Calculated properties

cubic RhZr (Pm-3m) by PBE → E_form -0.76 eV per atom
GeSiO4 (P2/c), +2% biaxial strain in the (001) plane, other dimensions held by HSE06@PBE → computed minimum direct band gap 4.196 eV
hexagonal NbInS4 (P-6m2) by PBE+D3(BJ) → computed bandgap 0.00 eV
orthorhombic KH2OCl (Cmcm) by MACE-MPA-0+D3(BJ) (machine-learned potential) → E_form -1.61 eV per atom
Cd4S2SeTe (C2/m) by PBE → density of states N(E) averaged over approximately E_F ± 0.2 eV 0.166 states/eV per atom
orthorhombic GaInNSb (Pmm2) by PBE → lowest zone-center optical phonon frequency (negative if imaginary) 68.82 1/cm
tetragonal HfSnO4 (I4_1/a), same cell size and shape as SnGeO4 by HSE06@PBE → computed bandgap 5.40 eV
trigonal InCoAgPd3 (P3m1) by SCAN → magnetic moment per atom 0.35 μ_B/atom
Sn3Si2 (Cm) by GFN1-xTB (tight binding) (remark: without LO-TO splitting) → highest optical phonon frequency at Γ 485 1/cm
WMoO6 (Imma), -1.5% biaxial strain in the (001) plane by PET-MAD-S 1.6 (machine-learned potential) → V/N 13.9 Å³ per atom
tetragonal HfO2 (P4_2/nmc), +1% [001] uniaxial strain by PBE → computed minimum direct band gap 4.733 eV; vs measured: unstrained HfO2 (phase not stated): smallest direct gap 5.9 eV
InAlN2 (Cm), +3.6% uniaxial strain along [010] by r2SCAN → computed minimum direct band gap 1.548 eV; vs measured: Al0.5In0.5N (alloy, wurtzite, P63mc): optical gap 2.56 eV (film, sputtered on sapphire, degenerate n-type 10^20-10^21 cm-3, Burstein-Moss shifted)
PtAgCuAl (Pmmm), +1% uniaxial strain along [010], other dimensions held by r2SCAN → mean distance to the closest neighbouring atom 2.652 Å, min. Cu–1NN distance 2.652 Å, largest Cu–ligand distance in the first coordination shell 2.859 Å
rocksalt CeO, (111) in-plane biaxial strain of -0.5% by PBEsol → lattice parameter a 4.906 Å, ρ 8.784 g/cm³, mean distance to the closest neighbouring atom 2.453 Å, min. O–1NN distance 2.453 Å, largest O–ligand distance in the first coordination shell 2.453 Å, ε_⊥ (normal to the (111) plane) 0.508 %; vs measured: CeO (rock salt, Fm-3m): a = 5.089 Å (phase prepared at high pressure); unstrained CeO (Fm-3m): density 7.9 g/cm³
hexagonal MoHfN2 (P-6m2) by PBEsol → lattice parameter a 2.975 Å, cell length c 5.514 Å, ρ 11.88 g/cm³, mean distance to the closest neighbouring atom 2.180 Å, min. Mo–1NN distance 2.156 Å, largest Mo–ligand distance in the first coordination shell 2.156 Å
Li2VSe2 (Fmm2), -2% biaxial strain in the (001) plane by PET-OMat-S (machine-learned potential) → E_strain 3.381 meV per atom, average of the two in-plane principal stresses (tension taken as positive) -1.343 GPa
rhombohedral ordered Si0.5Sn0.5 (R3m) by revTPSS (remark: doubtful: it includes the strain energy of another functional's geometry) → E_form 0.18 eV per atom
HfZrS3Se (P3m1) by PBE+D3(BJ) → second-order elastic constant C13 9.09 GPa, second-order elastic constant C33 45.57 GPa, second-order elastic constant C44 12.90 GPa, Poisson's ratio (Voigt–Reuss–Hill average) 0.213
zircon-type ScPO4 (I41/amd) by PBE → lattice parameter a 6.670 Å, cell length c 5.830 Å, ρ 3.584 g/cm³, mean distance to the closest neighbouring atom 1.658 Å, min. Sc–1NN distance 2.190 Å, largest Sc–ligand distance in the first coordination shell 2.268 Å; vs measured: a = 6.578, c = 5.79 Å (tetragonal), density 3.71 g/cm³ (pretulite, calculated from X-ray cell)
rhombohedral ordered AlP0.5As0.5 (R3m) by PBE → low-frequency dielectric constant 11.0
orthorhombic SnPd2Au2Sb (Pmm2) by PBE → density of states N(E) averaged over approximately E_F ± 0.4 eV 0.503 states/eV per atom
W3Mo5N8 (P-6m2) by MACE-MPA-0 (machine-learned potential) → B_0 449 GPa
orthorhombic ZrHf2CN2 (Imm2), (001) in-plane biaxial strain of +1% by LDA → density of states N(E) averaged over approximately E_F ± 0.2 eV 0.264 states/eV per atom, E_strain 4.164 meV per atom, average of the two in-plane principal stresses (tension taken as positive) 5.763 GPa
hexagonal WS3 (P6/mmm) by PBEsol → density of states N(E) averaged over approximately E_F ± 0.4 eV 0.518 states/eV per atom